Simulation summary

low-density a-InGaZnO4 model with ρ = 5.24 g·cm⁻³, In atom (bonded to 5 O at 2.01 to 2.28 Å), quenched sample no. 4, free of defects by HSE06 on r²SCAN geometries (remark: such values missed their lab check, which had only other elements; a learned potential made the glass; the sign means little, as η is near 1) -> ¹¹⁵In C_Q -261 MHz
a-InZnO (In:Zn = 5:1), In atom (bonded to 6 O at 2.14 to 2.32 Å), quenched sample no. 2, free of defects by LAK on r²SCAN geometries (remark: such values missed their lab check, which had only other elements; a learned potential made the glass) -> ¹¹⁵In C_Q -121 MHz
amorphous In-Zn oxide (In:Zn = 2:1), In atom (bonded to 6 O at 2.11 to 2.26 Å), defect-free, quenched sample 2 by LAK on r²SCAN geometries (remark: such values missed their lab check, which had only other elements; a learned potential made the glass) -> ¹¹⁵In C_Q 157 MHz
a-InGaO (In:Ga = 3:1), In atom (bonded to 5 O; 3.92 Å from the defect) at an O vacancy (charge 0; the missing O was bonded to 2 In and 2 Ga; nearest metals Ga at 1.8 Å, In at 1.9 Å, Ga at 2.2 Å, In at 2.7 Å and Ga at 3.3 Å) by r²SCAN (remark: such values missed their lab check, which had only other elements; a learned potential made the glass; it may ionize in a larger cell) -> ¹¹⁵In C_Q -205 MHz, η_Q 0.89
a-InGaO (In:Ga = 1:2), In atom (neighbours O at 2.11, 2.15, 2.20, 2.31 and 2.63 Å; H at 1.75 Å; nearest metal Ga at 3.10 Å; 1.75 Å from the defect) at interstitial H (charge -1; as H on metal; nearest metals In at 1.8 Å, In at 2.0 Å, Ga at 2.8 Å, In at 3.0 Å and In at 3.6 Å) by HSE06 on r²SCAN geometries (remark: such values missed their lab check, which had only other elements; a learned potential made the glass; usually not the lowest form at this charge; includes a lasting rearrangement of the glass; the sign means little, as η is near 1) -> ¹¹⁵In C_Q -384 MHz, η_Q 0.95
a-InZnO (In:Zn = 1:1), In atom (bonded to 6 O at 2.11 to 2.28 Å), quenched sample no. 3, free of defects by HSE06 on r²SCAN geometries (remark: such values missed their lab check, which had only other elements; a learned potential made the glass) -> ¹¹⁵In C_Q 163 MHz
amorphous In-Ga-Zn oxide (In:Ga:Zn = 3:1:2), In atom (bonded to 6 O at 2.12 to 2.40 Å), defect-free, quenched sample 7 by LAK on r²SCAN geometries (remark: such values missed their lab check, which had only other elements; a learned potential made the glass) -> ¹¹⁵In C_Q 302 MHz
amorphous multicomponent oxide with In, Ga and Zn cations in a mole ratio of 10:1:1, In atom (bonded to 5 O at 2.05 to 2.33 Å), quenched sample no. 2, free of defects by HSE06 on r²SCAN geometries (remark: such values missed their lab check, which had only other elements; a learned potential made the glass) -> ¹¹⁵In C_Q -169 MHz
amorphous In-Ga-Zn oxide (In:Ga:Zn = 4:1:1), In atom (bonded to 6 O; 2.74 Å from the defect) at an O vacancy holding two H (charge +2; as one H on metal and a hydroxyl; the missing O was bonded to 3 In and 1 Zn; nearest metals Zn at 1.9 Å, In at 2.1 Å, In at 2.2 Å, In at 2.4 Å and In at 3.6 Å) by r²SCAN (remark: such values missed their lab check, which had only other elements; a learned potential made the glass) -> ¹¹⁵In C_Q 134 MHz, η_Q 0.88
amorphous multicomponent oxide with In, Ga and Zn cations in a mole ratio of 5:1:6, In atom (bonded to 6 O at 2.05 to 2.43 Å), quenched sample no. 2, free of defects by LAK on r²SCAN geometries (remark: such values missed their lab check, which had only other elements; a learned potential made the glass) -> ¹¹⁵In C_Q -239 MHz
amorphous In-Ga-Zn oxide (In:Ga:Zn = 3:1:1), In atom (bonded to 6 O at 2.07 to 2.29 Å), defect-free, quenched sample 1 by LAK on r²SCAN geometries (remark: such values missed their lab check, which had only other elements; a learned potential made the glass) -> ¹¹⁵In C_Q 137 MHz
amorphous multicomponent oxide with In, Ga and Zn cations in a mole ratio of 2:1:2, In atom (bonded to 5 O; 3.92 Å from the defect) at interstitial H (charge -1; as H on metal; nearest metals Ga at 1.7 Å, In at 1.9 Å, In at 3.0 Å, Ga at 3.0 Å and In at 3.2 Å) by r²SCAN (remark: such values missed their lab check, which had only other elements; a learned potential made the glass; usually not the lowest form at this charge) -> ¹¹⁵In C_Q 260 MHz, η_Q 0.71
amorphous In-Ga-Zn oxide (In:Ga:Zn = 1:1:4), In atom (bonded to 6 O at 2.06 to 2.27 Å), defect-free, quenched sample 3 by r²SCAN with semicore states (remark: such values missed their lab check, which had only other elements; a learned potential made the glass) -> ¹¹⁵In C_Q 232 MHz
amorphous In-Ga-Zn oxide (In:Ga:Zn = 2:1:1), In atom (bonded to 6 O and 1 H; to 6 O without the defect; 1.98 Å from the defect) at interstitial H (charge -1; as H on metal; nearest metals Zn at 1.6 Å, In at 2.0 Å, In at 2.4 Å, Zn at 2.8 Å and Ga at 3.7 Å) by r²SCAN (remark: such values missed their lab check, which had only other elements; a learned potential made the glass; usually not the lowest form at this charge; includes a lasting rearrangement of the glass) -> ¹¹⁵In C_Q 146 MHz, η_Q 0.59
amorphous multicomponent oxide with In, Ga and Zn cations in a mole ratio of 4:2:3, In atom (bonded to 5 O; 3.98 Å from the defect) at an O vacancy (charge +2; the missing O was bonded to 2 In, 1 Ga and 1 Zn; nearest metals Zn at 2.0 Å, In at 2.2 Å, Ga at 2.3 Å, In at 2.6 Å and Zn at 3.1 Å) by HSE06 on r²SCAN geometries (remark: such values missed their lab check, which had only other elements; a learned potential made the glass) -> ¹¹⁵In C_Q -371 MHz
amorphous In2O3, In atom (bonded to 6 O at 2.10 to 2.29 Å), quenched sample no. 1, free of defects by HSE06 on r²SCAN geometries (remark: such values missed their lab check, which had only other elements; a learned potential made the glass; the sign means little, as η is near 1) -> ¹¹⁵In C_Q 182 MHz